First-principles data

r2SCAN+rVV10 predicts that the band of the symmetric N-C stretch of CH3 bonded to N (3 modes per cell) at the reacting site after the step Zr-O-H* + Hf(NMe2)4 → Zr-O-Hf(NMe2)3* + HNMe2 (earlier: ZrCl4 binds at O-H and loses Cl as HCl, then H2O replaces the grafted group's Cl with OH, releasing HCl (three times)) on α-cristobalite SiO2(101) with 4.9 single silanols per nm² (1.6 nm² cell) (remark: such values missed their lab check in r2SCAN+rVV10; the product may have lower forms) has an ω_harm (lowest mode of the band) of 937 cm-1 and a harmonic wave number of the uppermost mode in the band of 983 cm-1.